Computed values

Crystal; System; Functional; Remark; Standard reduction potential vs SHE [V]
aqueous half-reaction [WO₂F(OH)(H₂O)₂] + H⁺ + e⁻ ⇌ [WOF(OH)₂(H₂O)₂]; -; ωB97M-V/C-PCM//B3LYP-D4 with no outer waters; the same calculation in ωB97M-V/SMD missed its lab check; -0.47
the aqueous half-reaction [TiF(OH)(H2O)4]²⁺ + e⁻ ⇌ [TiF(OH)(H2O)4]⁺; -; r2SCAN-D4/SMD//B3LYP-D4 with 12 explicit outer waters; "the method's mean absolute error on like measurements is 0.30 V; a structure keeps a stray imaginary mode"; -0.39
aqueous half-reaction [WO₂F₂(H₂O)₂] + H⁺ + e⁻ ⇌ [WOF₂(OH)(H₂O)₂]; -; ωB97M-V/SMD//B3LYP-D4 with no outer waters; "this method missed its lab check; the method's mean absolute error on like measurements is 0.49 V"; -0.43
aqueous half-reaction [Te(OH)₆] + 2 e⁻ ⇌ [TeO₃]²⁻ + 3 H₂O; -; ωB97M-V/SMD//B3LYP-D4 with 12 explicit outer waters; the method's mean absolute error on like measurements is 0.19 V; 0.43
half-cell reaction [Cu(C₆H₁₂NO₄)(H₂O)₂]⁺(aq) + e⁻ ⇌ [Cu(C₆H₁₂NO₄)(H₂O)](aq) + H₂O in water; ligand, in any protonation state: bicinate; PBE0-D3(BJ)/SMD//B3LYP-D4 with 12 explicit outer waters; the method's mean absolute error on like measurements is 0.19 V; -0.26
electrode reaction [TeO₂F₃(OH)]²⁻ + 2H⁺ + 2e⁻ ⇄ [TeOF₃(OH)]²⁻ + H₂O (aqueous); -; PBE0-D3(BJ)/SMD//B3LYP-D4 with no outer waters; "the same calculation in ωB97M-V/SMD missed its lab check; the method's mean absolute error on like measurements is 0.38 V"; 1.04
aqueous half-reaction [SbF4(OH)2]⁻ + 2 H⁺ + 2 e⁻ ⇌ [SbF4(H2O)]⁻ + H2O; -; LC-ωPBE-D3(BJ)/SMD//B3LYP-D4 with no outer waters; "the same calculation in ωB97M-V/SMD missed its lab check; the method's mean absolute error on like measurements is 0.44 V"; 0.40